## orthorhombic Sc3Cu4Ge4 (Immm, no. 71), r2SCAN-relaxed structure, a < b < c
LAK results
ρλ along the a axis at constant λ: 23.1 ×10⁻¹⁶ Ω m²
resistivity–mean free path product for transport along b, constant-λ approximation: 26.8 ×10⁻¹⁶ Ω m²
resistivity–mean free path product for transport along c, constant-λ approximation: 47.8 ×10⁻¹⁶ Ω m²
ρ·λ (constant-MFP model, with ρ taken as 3/Tr σ): 29.6 ×10⁻¹⁶ Ω m²

## oxygen vacancy in amorphous InGaZnO4 (cooling rate 3 K/ps), mean value over samples
HSE06 (relaxed in HSE06) results
remark: a learned potential made the glass; not checked against measurements; the RPA puts such levels lower in energy; some of its traps are shallow in r2SCAN, and may ionise in a larger cell
CTL (+2/0) depth from the CBM, most stable site at each charge: -0.18 eV

## SiO2 on Si0.75Ge0.25(001) coherently strained to Si, Si dangling bond (backed by two Si and one Ge, a model of the Pb1 centre) near the interface, 1.0 Å into the Si0.75Ge0.25 from interface 1, total charge 0, reaction: Si• + HCl → Si-Cl + H
DFT-r2SCAN results
remark: one path at one site in one model; a route with other bond changes is lower; only H's modes are counted; not checked against measurements
ΔE_ZPE‡ (forward, H): -0.177 eV
ZPE correction to E_a,fwd with D in place of H: -0.125 eV
ΔZPE‡_rev (H): 0.018 eV
ZPE correction to the reverse activation energy (D): 0.013 eV
zero-point vibrational energy (ZPVE) correction to the energy of reaction, with H: -0.195 eV
zero-point energy contribution to ΔE of reaction, with deuterium: -0.138 eV

## amorphous SiO2 with 4.1 OH per nm², tetrakis(ethylmethylamido)hafnium adsorbed on a full inhibitor layer of bis(dimethylamino)dimethylsilane (bound by SiMe2(NMe2)2 + H* → SiC4H12N* + C2H7N; 2.1 per nm²), less one molecule per cell,, 1.45 nm² cell, gas at 10 Pa
transition-state theory on optB88-vdW//r2SCAN+rVV10 results
remark: not checked against measurements; one patch of a glass that a learned potential made; the reference layer relaxed to a lower form; the slab has a lower form; with estimated vibrations
log10(θ) at adsorption-desorption equilibrium for the intact molecule, 250 °C, reactions ignored: -5.0

## one Cu atom on free-standing pristine monolayer 1H-MoS2, at 6% biaxial tension
r2SCAN+rVV10 results
remark: not checked against measurements
energy barrier for passing through the monolayer from the landing site: 2.04 eV

## amorphous HfO2 bearing 6.7 OH groups per square nanometer, F atom (bonded to Cl; one of 2 alike) of intact adsorbed ClF3, 0.84 nm⁻² coverage
r2SCAN ΔSCF on r2SCAN+rVV10 geometries results
remark: not checked against measurements; one small patch, and a learned potential made the glass; at best metastable, as a reacted form is lower; less sure, as electrons probably drifted into a level that the hole pulls down
shift in fluorine 1s binding energy from that of fluorine bonded to chlorine at a distance of 1.61 Å in ClF3 vapour: -6.21 eV
final-state (screening) part of the F 1s shift (relative to F bonded to Cl in gaseous ClF3, 1.61 Å from its heavy neighbour): -2.56 eV

## MoOF_ads on molybdenum (111)
rev-vdW-DF2 results
remark: this method missed its lab check on binding energies
ΔG_ads (harmonic approximation, 200 °C, 10 Pa): -5.12 eV
ΔG_ads (harmonic approximation, 300 °C, 10 Pa): -4.82 eV
ΔG_ads (harmonic approximation, 400 °C, 10 Pa): -4.53 eV

## bare Mo(110) versus amorphous Si2N2O with 1.7 NH2, 3.4 OH and 3.4 NH per nm², initial uptake of MoO2Cl2 after the inhibitor (dimethylamino)trimethylsilane (100 Pa; a full layer wherever it stays), under 10 Pa of precursor
transition-state theory on r2SCAN+rVV10 (no better than guessing on published processes) results
remark: this method missed its lab check on sticking probabilities; first steps on ideal surfaces, not a film's selectivity; one patch of a glass that a learned potential made; the slab has a lower form; this approach missed its lab check on selectivity; uptake on Mo(110) may be too high
log10 of the uptake rate ratio of Mo(110) to Si2N2O at 250 °C: 13.7
log10 of the uptake rate ratio of Mo(110) to Si2N2O at 400 °C: 11.9
log10 of the uptake rate ratio of Mo(110) to Si2N2O at 550 °C: 10.7

## cubic Cu (copper) (Fm-3m, no. 225), Ni solute atom at an Cu lattice site, coherent TB on (111),
PBEsol on r2SCAN geometries results
remark: not checked against measurements
segregation energy at the site closest to the fault plane (negative = bound): 0.021 eV
segregation energy at the lowest-energy site near the fault (negative = bound): -0.005 eV

## Sc-terminated ScSi(010) with one Sc atom in the surface plane replaced by W, axes c < a < b
rev-vdW-DF2 results
remark: this method missed its lab check on pure metals; reference state: run without spin, though it may be magnetic
seg. energy (ref. like site at depth 4.8 Å, negative favors this site): 0.52 eV

## Ta(NH2)F4* → Ta(HF)(NH)F3* on the N-terminated ε-TaN(10-11) surface
RPBE//rev-vdW-DF2 results
remark: this method puts whole depositions too far uphill
reaction energy E_rxn, non-interacting separate adsorbates: 0.71 eV

## non-crystalline SiC hydrogenated to 42 at.% H (cell formula Si40C44H60), reaction Si-CH3 + H2O → Si-OH + CH4 of one molecule with one Si-CH3 bond, at one 1.88 Å bond picked for a low transition state, with the attacked Si bonded to 2 C and 2 Si, and the leaving C to 3 H and 1 Si at angles of 108°, 109° and 114° to the bond, in the product
r2SCAN+rVV10 results
remark: the glass is a bond-switching model
Bader charge on the attacked Si atom: 1.56 e
net Bader charge on the reacting molecule's O: -1.44 e

## Si(110), with one H on each top Si atom, after adsorbing 1.6 HF per nm², removal of one surface atom as SiF2(g), 1.25 nm² cell
rev-vdW-DF2//r2SCAN+rVV10 results
remark: not checked against measurements; a rebuilt layer, which a real surface needn't reach; an upper bound
E_removal (easiest site found, any ligands from the surface): 1.31 eV

## isolated system of one neutral sodium atom and one neutral iridium atom, lowest electronic state found, head-on collision, vs. center-of-mass energy
scalar-relativistic LDA results
remark: not checked against measurements; lacks spin-orbit coupling, which matters here
closest-approach distance at 1 eV: 1.798 Å
closest-approach distance at 3 eV: 1.686 Å
closest-approach distance at 10 eV: 1.459 Å
closest-approach distance at 30 eV: 1.234 Å
closest-approach distance at 100 eV: 0.986 Å

## HfF4(100), reaction Hf(SCH3)3* + F* → Hf vacancy + HfF(SCH3)3(g) at a top Hf atom (originally bonded to 6 F), 1.52 nm² cell
rev-vdW-DF2//r2SCAN+rVV10 results
remark: not checked against measurements; a state may be metastable
energy cost of releasing the etch product from the surface into the gas phase: 3.14 eV

## CoAl(110) slab with Al/Co termination carrying adsorbed Al(CH3CH(CH2)CH3)F2
rev-vdW-DF2 results
remark: this method missed its lab check on binding energies
ΔG_ads (harmonic approximation, 200 °C, 10 Pa): -0.51 eV
ΔG_ads (harmonic approximation, 300 °C, 10 Pa): -0.22 eV
ΔG_ads (harmonic approximation, 400 °C, 10 Pa): 0.07 eV

## clean RuAl(110), surface Ru atom (bonded to 6 Al and 4 Ru, and to N of the adsorbate; level with the adsorbate-free surface's top heavy atom; one of 2 alike) beside intact adsorbed NH, 1.00 nm⁻² coverage
r2SCAN+rVV10 results
smallest bond length d(Ru–Al): 2.53 Å
maximum Ru–Al bond length: 2.75 Å
shortest Ru–Ru bond length: 2.93 Å
maximum bond distance r_max(Ru–Ru): 3.01 Å
bond length between surface Ru and adsorbate N: 2.02 Å

## amorphous In-Ga-Zn oxide (In:Ga:Zn = 4:1:1), O atom (bonded to 4 In and 1 Zn; 3.77 Å from the defect) at interstitial H (charge +1; as a hydroxyl; nearest metals In at 2.7 Å, Ga at 2.7 Å, In at 2.7 Å, In at 2.8 Å and In at 2.9 Å)
DFT-r2SCAN results
remark: such values missed their lab check; a learned potential made the glass
¹⁷O quadrupolar coupling constant C_Q: 0.75 MHz
electric field gradient asymmetry parameter: 0.42

## elementary step Nb(CO)3* + * → Nb(CO)2* + CO* on Si-terminated NbSi2(10-12)
harmonic transition-state theory on RPBE//rev-vdW-DF2 results
200 °C forward rate constant, log10(k/s⁻¹): 8.9
300 °C forward rate constant, log10(k/s⁻¹): 9.5
400 °C forward rate constant, log10(k/s⁻¹): 9.9
log10 of the reverse rate coefficient in s⁻¹ per surface site at 300 °C, for unit coverages of the reacting species: 9.1

## reaction NiCl* → Ni* + Cl* on Al/Ni-terminated NiAl(110) precovered with 7.5 Al(CH3) per nm², slab area 0.94 × 10⁻¹⁴ cm² per cell
r2SCAN+rVV10//rev-vdW-DF2 results
remark: the same calculation in rev-vdW-DF2 missed its lab check on clean surfaces' barriers; the layer rearranges into a higher form than its reference, and a lower one may exist; an adsorbed state may be short-lived; the barrier may be too high, as the path starts above the reactants' lowest state; a reactant or product has no intact minimum
energy barrier for the surface reaction from the adsorbed initial state: 1.07 eV

## trivalent silicon center (three Si-Si back bonds) plus added fluorine near the (001) Si/Al2O3 boundary, distance from interface 1 0.9 Å, within Si, upper (001) face adjoining Al2O3
DFT-HSE06 results
remark: one site in one model; the site was built around H, so may be tight; a lower structure may be missing; the passivant also bonds to other atoms; not checked against measurements
passivation energy E_pass vs. molecular F2 (E_F = E_v + E_g/2 of Si, exothermic if negative): -4.48 eV
reaction energy ΔE of defect + HF → passivated defect + 1/2 H2 (Fermi level at Si midgap, negative when exothermic): -1.57 eV

## the gas-phase dissociative electron attachment e⁻ + BI → B⁻ + I
ωB97M-V//ωB97X-D3(BJ) results
remark: not checked against measurements
thermodynamic energy threshold E_thr at 0 K: 3.03 eV

## gaseous BeS, name: beryllium monosulfide
CCSD(T)//ωB97X-D3(BJ) results
remark: not checked against measurements
IE_v: 9.27 eV
adiabatic ionization energy (AIE): 9.14 eV
vertical electron affinity EA_v: 2.24 eV
adiabatic electron affinity (AEA): 2.32 eV
anion vertical electron detachment energy (VEDE): 2.36 eV

## amorphous InGaZnO_x (In/Ga/Zn molar ratio 1/4/1), O atom (neighbours Ga at 1.94 Å (which has 4 O), Ga at 1.95 Å (4 O), Ga at 2.06 Å (5 O), Zn at 2.31 Å (5 O)), melt-quench model no. 1, without defects
HSE06 ΔSCF on r2SCAN geometries results
remark: not checked against measurements; a learned potential made the glass
ΔBE(O 1s) relative to the O mean in the defect-free film: 1.12 eV

## fcc Cu(111) / Pmmn Cu3Al(100) junction, bottom-to-top order, commensurate at 4:1 surface unit cells, ≤1.1% strain, close-packed directions aligned
RPBE results
remark: the same calculation in r2SCAN missed its lab check; an idealized interface
interfacial work of adhesion, Cu3Al overlayer on Cu: 2.24 J m-2

## amorphous In-Ga-Zn oxide (In:Ga:Zn = 5:1:6), Zn atom (bonded to 4 O; 3.17 Å from the defect) at an O vacancy (charge +2; the missing O was bonded to 2 In and 1 Ga; nearest metals In at 2.2 Å, Ga at 2.5 Å, Zn at 3.2 Å, Zn at 3.3 Å and In at 3.3 Å)
DFT-r2SCAN results
remark: not checked against measurements; a learned potential made the glass; includes a lasting rearrangement of the glass; without the cell's charged background, about 0.2 eV higher per unit of positive charge; with the core hole its sign may differ
initial-state Zn 1s core-level binding energy shift relative to the Zn average in the defect-free film: -0.06 eV
Zn 1s binding energy shift in the initial-state approximation, relative to the same atom without the defect: -0.28 eV

## reaction 2 RhH(PF3)4(g) + 9 Al(CH3)3(g) + 7/2 H2(g) → Rh2Al9(s) + 8 PF3(g) + 18 CH3(g) + 9 CH4(g)
ωB97M(2) with measured sublimation enthalpies and rev-vdW-DF2's formation energy of the solid results
remark: the same calculation in ωB97M-V missed its lab check
ΔH_rxn(298 K): 25.28 eV

## amorphous In-Ga-Zn oxide (In:Ga:Zn = 1:2:1), In atom (bonded to 5 O; 3.45 Å from the defect) at an O vacancy holding two H (charge 0; as two H on metals; the missing O was bonded to 1 In, 2 Ga and 1 Zn; nearest metals Zn at 1.9 Å, Ga at 2.0 Å, In at 2.2 Å, Ga at 3.0 Å and Ga at 3.2 Å)
LAK on r2SCAN geometries results
remark: such values missed their lab check, which had only other elements; a learned potential made the glass; includes a lasting rearrangement of the glass; the sign means little, as η is near 1
¹¹⁵In C_Q: -286 MHz

## 4H-silicon carbide, Au atom occupying a Si lattice site, Si_h site, net magnetic moment 2 μB when the charge is +1 and 3 μB when it is 0
DFT-HSE06 results
remark: such energies were too low in their lab check
E_em^vert (e⁻ capture, initial q = +1): 2.42 eV
vertical optical ionization energy, electron to the conduction band, initial charge state 0: 2.88 eV
photon energy of vertical emission on hole capture at charge 0, if radiative: 0.26 eV
vertical photoionization energy for hole emission from charge state +1: 0.72 eV

## Ru(CH3)Cl3* dissociation into RuCl3* and CH3* on Ru(0001)
RPBE//rev-vdW-DF2 results
remark: this method puts whole depositions too far uphill
reaction energy E_rxn, non-interacting separate adsorbates: 0.05 eV

## the gas-phase dissociative ionization e⁻ + S(O)H2 → H2S⁺ + O + 2 e⁻
PBE0-D3(BJ)//ωB97X-D3(BJ) results
remark: not checked against measurements
thermodynamic energy threshold E_thr at 0 K: 13.10 eV

## monoclinic ordered Ga0.125Al0.875N (Cm, no. 8), W atom occupying a Ga lattice site, ordered alloy
DFT-r2SCAN results
Q_Bader(W), q = +3: 2.56 e
Q_Bader(W), q = +2: 2.26 e
Q_Bader(W), q = +1: 1.94 e
Q_Bader(W), q = -1: 1.04 e
Q_Bader(W), q = -2: 0.65 e